{"compound": "VAu5", "space_group": "P2/m", "system": "(001) in-plane biaxial strain of +1.5%", "method": "PBEsol", "net magnetic moment μ [μB/atom]": 0.0}
{"compound": "Au2Ge2BiSb", "space_group": "Pm", "system": "-0.5% [001] uniaxial strain", "method": "r²SCAN", "remark": "without LO-TO splitting", "highest Γ-point phonon frequency [cm^-1]": 151}
{"compound": "Sr2ZnO3", "space_group": "Immm", "method": "LDA", "lowest ω_opt(Γ) (< 0 if imaginary) [cm^-1]": -34.15}
{"compound": "montroydite (mercury monoxide)", "space_group": "Pnma", "system": "ε_biax = +2% in the (001) plane, all other strains zero", "method": "rVV10", "mean in-plane normal stress in the tension-positive convention [GPa]": 2.202}
{"compound": "Ag2LaZn3", "space_group": "P6/mmm", "method": "PBEsol", "C33 [GPa]": 165.5, "C44 [GPa]": 37.80, "free-carrier plasma energy averaged over all directions [eV]": 4.945, "free-carrier plasma energy in the ab plane [eV]": 4.792, "intraband plasma energy for polarisation parallel to the c axis [eV]": 5.237, "direction-averaged ρλ [10⁻¹⁶ Ω m²]": 13.04}
{"compound": "FeGe2 (iron digermanide)", "space_group": "P42/mnm", "method": "GW (G0W0 from HSE06)", "calculated E_g^dir [eV]": 1.440}
{"compound": "AgCuIn2S2Te2", "space_group": "C2", "method": "HISS", "volume [Å³/atom]": 27}
{"compound": "YScAu2Ga2", "space_group": "C2/m", "method": "r2SCAN+D3(BJ)-ATM", "average DOS within approximately ±0.4 eV of the Fermi level [states/eV per atom]": 0.399}